Simulation summary

uranium iridium silicide UIr2Si2 (P4/nmm)
functional: PBEsol+SOC
remark: not the ground state; doubtful
near-Fermi-level density of states (DOS, window half-width ≈ 0.2 eV): 1.381 states/eV per atom
maximum local spin moment: 0.777 Bohr magnetons
maximum absolute local orbital moment: 1.441 Bohr magnetons
measured: ordered moment = 0.1 μB (CaBe2Ge2 type, for U, neutron diffraction)

YNi2Al2 intermetallic (I4/mmm), (100) slab, film 7.9 angstroms in thickness
functional: hybrid DFT (HSE06)
remark: doubtful
near-Fermi-level density of states (DOS, window half-width ≈ 0.2 eV): 0.475 states/eV per atom

TaCu intermetallic (P4/nmm), (110) slab, film 7.9 angstroms in thickness
functional: DFT-PBEsol
near-Fermi-level density of states (DOS, window half-width ≈ 0.2 eV): 0.840 states/eV per atom

Y4HfRh5 intermetallic (P4/mmm), (110) slab, film 4.7 angstroms in thickness
functional: r²SCAN+D3(BJ)
remark: doubtful
near-Fermi-level density of states (DOS, window half-width ≈ 0.2 eV): 0.646 states/eV per atom